Calculated properties

Q: What does r2SCAN+rVV10 give for NiIn₂Sb₃ (No. 3)?
A: The V/N is 29 Å³/atom.

Q: What does r²SCAN give for Y₂Rh₅AlB₂ (No. 127)?
A: The volumetric mass density is 8.71 g cm⁻³, the signed distance to the hull of all other phases (positive above) is -26 meV per atom, the cohesion energy is 6.06 eV atom⁻¹ and the electronic DOS g(EF) is 0.28 per eV per atom.

Task: estimate the r²SCAN result for MnCo₄Ru₂B₅ (No. 164).
Answer: volumetric mass density 7.76 g cm⁻³, signed distance to the hull of all other phases (positive above) 274 meV per atom, cohesion energy 5.51 eV atom⁻¹ and electronic DOS g(EF) 0.49 per eV per atom

Q: What does r2SCAN+rVV10 give for NbAsS₅ (No. 160)?
A: The V/N is 20 Å³/atom.

Task: estimate the r2SCAN+rVV10 result for CsRb₃Cr₃VCl₁₂ (No. 148).
Answer: net magnetic moment μ 0.5 μ_B/atom

Task: estimate the r²SCAN result for AlHfBO5 (C2/m).
Answer: net magnetic moment μ 0.0 μ_B/atom

Q: What does PET-MAD corrected by r2SCAN, by classical dynamics at 300 K give for B₅O₃N₃ (No. 40) (temperature: 1600)?
A: The linear expansion coefficient α at 300 K from MD with a DFT-corrected force field is 22.5 ppm/°C.

Task: estimate the r2SCAN+U result for Ba₃Ni₂O₅ (No. 67).
Answer: theoretical band gap 1.5 eV

Task: estimate the r²SCAN result for Mn3Fe5B4 (Cmmm).
Answer: formation enthalpy -0.2 eV atom⁻¹

Task: estimate the r²SCAN result for the (0 5 1) surface plane of NiPd₂ (No. 71).
Answer: work function φ 4.7 eV

Q: What does r²SCAN give for the (3 1 1) surface plane of Sc₂PtAl (No. 225)?
A: The work function φ is 3.4 eV.

Task: estimate the r²SCAN result for SrTiO (P2/c).
Answer: V/N 17 Å³/atom

Task: estimate the r2SCANh result for Ba2ZnWO6 (Fm-3m).
Answer: theoretical band gap 4.3 eV

Task: estimate the r²SCAN result for V3Cr5Ag2 (P4mm) (remark: the magnetic order is undecided).
Answer: largest site-resolved magnetic moment 2.98 μ_B, saturation magnetisation μ_0M_s 0.15 T and Fermi-level spin polarization magnitude 52 %

Q: What does r2SCAN+rVV10 give for the (203) surface of BaMgS2 (Pnma)?
A: The surface energy γ is 0.7 J/m².

Q: What does r2SCAN+rVV10 give for BiRuO₅ (No. 15)?
A: The theoretical band gap is 0.3 eV.

Task: estimate the r2SCAN+rVV10 result for Ni3Te4 (C2/m) (remark: the crystal is unstable).
Answer: exothermicity of reaction with solid S 1.10 eV per S atom

Task: estimate the r2SCAN+rVV10 result for IrTa₂O₇ (No. 15).
Answer: volumetric mass density 9.69 g cm⁻³, signed distance to the hull of all other phases (positive above) 51 meV per atom, cohesion energy 6.86 eV atom⁻¹ and electronic DOS g(EF) 0.07 per eV per atom

Q: What does r2SCAN+U give for K₂Fe₂VO₅(PO₄) (No. 12)?
A: The signed distance to the hull of all other phases (positive above) is 29 meV per atom.

Q: What does r2SCAN+rVV10 give for ordered NiTe₀.₅S₀.₅ (No. 59)?
A: The largest site-resolved magnetic moment is 1.02 μ_B, the saturation magnetisation μ_0M_s is 0.00 T and the Fermi-level spin polarization magnitude is 0.00 %.

Q: What does rev-vdW-DF2 give for SiTeSe (No. 11)?
A: The formation enthalpy is -0.1 eV atom⁻¹.

Q: What does r2SCAN+U give for La₂Cu(SeO₃)₄ (No. 14)?
A: The volumetric mass density is 4.70 g cm⁻³ and the signed distance to the hull of all other phases (positive above) is -20 meV per atom.

Task: estimate the r2SCAN+rVV10 result for Cu₂HgRuSe₄ (No. 4).
Answer: volumetric mass density 8.03 g cm⁻³, signed distance to the hull of all other phases (positive above) 72 meV per atom, cohesion energy 3.57 eV atom⁻¹ and electronic DOS g(EF) 0.18 per eV per atom

Q: What does r2SCAN+U give for Li₂Ni₅MnO₈ (No. 63)?
A: The bulk modulus B0 is 174 GPa.

Q: What does HSE06 give for Zn₇Be₅Si₆O₂₄ (No. 1)?
A: The V/N is 11 Å³/atom.

Task: estimate the r2SCAN+rVV10 result for ZnAu₃GaSe₄ (No. 8).
Answer: net magnetic moment μ 0.0 μ_B/atom

Task: estimate the r²SCAN result for InGe₃N₅ (No. 187).
Answer: formation enthalpy 0.1 eV atom⁻¹

Task: estimate the r²SCAN result for Y₃InN₄ (No. 63).
Answer: V/N 15 Å³/atom

Task: estimate the r2SCAN+rVV10 result for La₂CoSb₃ (No. 11).
Answer: volumetric mass density 6.88 g cm⁻³, signed distance to the hull of all other phases (positive above) 83 meV per atom, cohesion energy 4.60 eV atom⁻¹ and electronic DOS g(EF) 0.39 per eV per atom

Task: estimate the r2SCAN+rVV10 result for NbBi2Sb (Pccm).
Answer: net magnetic moment μ 0.0 μ_B/atom

Task: estimate the r²SCAN result for ScNbFe2SiP (P4/nmm).
Answer: G-modulus 91 GPa and Young's modulus 228 GPa

In experiments on Nb4Si (hexagonal), the density is 8.01 g/cm³ (theoretical density).
Q: What does r²SCAN give for Nb₄Si (No. 131)?
A: The volumetric mass density is 7.85 g cm⁻³, the signed distance to the hull of all other phases (positive above) is 62 meV per atom, the cohesion energy is 6.41 eV atom⁻¹ and the electronic DOS g(EF) is 0.94 per eV per atom.